DFT results

Formula  Case  Functional  Remark  Result
a-Ga-Zn-O (cation ratio Ga:Zn = 1:5)  Zn atom (bonded to 4 O; 2.63 Å from the defect) at interstitial H (charge -1; as a hydroxyl; nearest metals Ga at 2.2 Å, Ga at 2.5 Å, Zn at 2.6 Å, Zn at 2.6 Å and Zn at 2.9 Å)  r²SCAN  such values missed their lab check; a learned potential made the glass; it may ionize in a larger cell; metals trap two of the electrons, and in HSE06 such forms are almost never as stable as charge +1  ⁶⁷Zn NMR quadrupolar coupling parameter C_Q 7.1 MHz; EFG asymmetry parameter η 0.40
a-Ga-Zn-O (cation ratio Ga:Zn = 1:2)  Zn atom (bonded to 4 O; 2.85 Å from the defect) at interstitial H (charge -1; as H on metal; nearest metals Zn at 1.6 Å, Zn at 1.7 Å, Ga at 2.5 Å, Zn at 2.9 Å and Zn at 2.9 Å)  HSE06 on r²SCAN geometries  such values missed their lab check; a learned potential made the glass; usually not the lowest form at this charge; includes a lasting rearrangement of the glass  ⁶⁷Zn NMR quadrupolar coupling parameter C_Q 24.7 MHz